Simulation summary

Rh(100) surface carrying 10.5 adsorbed iodine atoms per nm², with no termination before adsorption, 1.15 nm² slab cell
functional: r2SCAN+rVV10
remark: a rebuilt layer, which a real surface needn't reach; its electronic state is in doubt; r2SCAN+rVV10's magnetism here may be an artefact; this method missed its lab check on level shifts
work function: 5.70 eV
change in work function from the unmodified surface: 0.50 eV